rev-vdW-DF2 predicts that the band of the C-C stretch of CH3 bonded to C (mixed with the wag of CH2 bonded to C and Si; one mode per cell) at the reacting site after the step Si-H* + Si(nPr)Cl3 → Si-Si(nPr)Cl2* + HCl on H-terminated Si(100)-(2×1) (one H per dimer atom) (cell area 1.2 nm²) (remark: the product may have lower forms) has a mean length of the bonds involved in the stretch of 1.529 Å. DFT-PBEsol gives the band of the O-H stretch of hydrogen-bonded OH bonded to Si (one mode per cell) at the reacting site before the step O-H* + O-HfCl3* → (O)2HfCl2* + HCl (earlier: HfCl4 binds at O-H and loses Cl as HCl) on amorphous SiO2 with 4.1 OH/nm² (cell area 1.5 nm²) (remark: one small patch, and a learned potential made the glass) a mean length of the bonds involved in the stretch of 0.992 Å.